crystal	space group	theory	average QTAIM atomic volume of Zn [Å3]	average QTAIM atomic volume of Pt [Å3]	average QTAIM atomic volume of O [Å3]
Zn₂PtO₄	#74	r2SCAN	9.8	12.4	11.5